DFT results

Q: What does a learned potential, on a structure that the potential relaxed and DFT didn't give for Rh3Be3Si in R-3?
A: The MLIP-relaxed volume (no DFT relaxation) is 10.73 Å3/atom, the E_f (MLIP energy and geometry, not DFT-relaxed) is -0.634 eV atom⁻¹ and the MLP-predicted formation energy with respect to competing phases for a structure relaxed by the MLP only, without DFT is 114 meV/atom.